Computed values

tetragonal ScZrP (P4/nmm) by WC → D(E) averaged from about 0.2 eV below to about 0.2 eV above E_F 0.922 states/eV per atom
tetragonal CaYSb (P4/nmm), using the CaScSb cell parameters by DFT (PBEsol) → theoretical VBM–CBM gap 0.00 eV
orthorhombic gold(II) fluoride (Cmce), +2% [001] uniaxial strain by rVV10 → D(E) averaged from about 0.2 eV below to about 0.2 eV above E_F 0.528 states/eV per atom, strain energy per atom 0.393 meV atom⁻¹, uniaxial stress (+ tensile, − compressive) 0.425 GPa
hexagonal La2PtPdP2 (P-6m2), -2% biaxial strain parallel to (0001) by DFT (r2SCAN) → perpendicular strain ε_⊥ along the (0001) normal 2.051 %